Calculated properties

ZnTaO3F in P-1, at 300 K by r2SCAN meta-GGA -> median phonon group velocity (heat-carrying modes, κ_max direction) 2.0 km/s, median lifetime of heat-carrying phonons along the direction of highest thermal conductivity 5.8 ps
F8In2Mg in C2/m, calculated at 300 K by r2SCAN meta-GGA -> median phonon group velocity (heat-carrying modes, κ_max direction) 2.8 km/s, median lifetime of heat-carrying phonons along the direction of highest thermal conductivity 6.5 ps